{"formula": "ScIn7O12", "sg": "C2/c", "xc": "r2SCAN", "bulk modulus [GPa]": 169}
{"formula": "AgIn3Se5", "sg": "C2221", "xc": "r²SCAN+rVV10", "bulk modulus [GPa]": 34}
{"formula": "BeCo₂O₄", "sg": "Fd-3m, cubic", "xc": "r2SCAN", "bulk modulus [GPa]": 247}
{"formula": "K₂AgBi", "sg": "Cmcm, orthorhombic", "xc": "r²SCAN+rVV10", "bulk modulus [GPa]": 19}
{"formula": "NaCl-type ThGe", "xc": "r2SCAN", "bulk modulus [GPa]": 91}
{"formula": "La₂YThN₄", "sg": "P2/m, monoclinic", "xc": "r2SCAN", "bulk modulus [GPa]": 152}
{"formula": "BaSc₄Fe₂Sb₂", "sg": "P4/mmm, tetragonal", "xc": "r2SCAN", "bulk modulus [GPa]": 48}
{"formula": "Cs₄ZnSe₃", "sg": "P2₁/m, monoclinic", "xc": "r²SCAN+rVV10", "bulk modulus [GPa]": 15}
{"formula": "RuIr₂Ge₇", "sg": "I4/mmm, tetragonal", "xc": "r2SCAN", "bulk modulus [GPa]": 162}
{"formula": "OsSbS", "sg": "P21", "xc": "r²SCAN+rVV10", "bulk modulus [GPa]": 157}
{"formula": "Mg₆ScZr₅N₁₂", "sg": "I-4m2, tetragonal", "xc": "r2SCAN", "bulk modulus [GPa]": 192}
{"formula": "NiTi₄Te₈", "sg": "P3m1, trigonal", "xc": "r2SCAN", "bulk modulus [GPa]": 41}